1. 6-layer MoS₂ with AbA BcB CaC AbA CaC AbA stacking, stacking listed bottom to top, anions in uppercase: r2SCAN+rVV10 (remark: not checked against measurements) V_5 − V_4 (mean electrostatic potential at each layer's atoms, layers numbered from the bottom) 53.6 mV, interlayer charge transfer (electrons moving from layer 4 up to layer 5) -1.79 ×10¹² cm⁻², V_6 − V_5 (mean electrostatic potential at each layer's atoms, layers numbered from the bottom) -61.4 mV, interlayer charge transfer (electrons moving from layer 5 up to layer 6) 1.84 ×10¹² cm⁻²
2. 6-layer stack of BN in Ab Bc Ab Bc Ca Bc stacking, stacking listed bottom to top, anions in uppercase: r2SCAN+rVV10 (remark: not checked against measurements) V_5 − V_4 (mean electrostatic potential at each layer's atoms, layers numbered from the bottom) 118.4 mV, interlayer charge transfer (electrons moving from layer 4 up to layer 5) -3.23 ×10¹² cm⁻², V_6 − V_5 (mean electrostatic potential at each layer's atoms, layers numbered from the bottom) -139.3 mV, interlayer charge transfer (electrons moving from layer 5 up to layer 6) 3.30 ×10¹² cm⁻²
3. 6-layer WSe₂ with AbA BcB CaC AbA CaC AbA stacking, stacking listed bottom to top, anions in uppercase: r2SCAN+rVV10 (remark: not checked against measurements) V_5 − V_4 (mean electrostatic potential at each layer's atoms, layers numbered from the bottom) 46.5 mV, interlayer charge transfer (electrons moving from layer 4 up to layer 5) -1.50 ×10¹² cm⁻², V_6 − V_5 (mean electrostatic potential at each layer's atoms, layers numbered from the bottom) -53.9 mV, interlayer charge transfer (electrons moving from layer 5 up to layer 6) 1.51 ×10¹² cm⁻²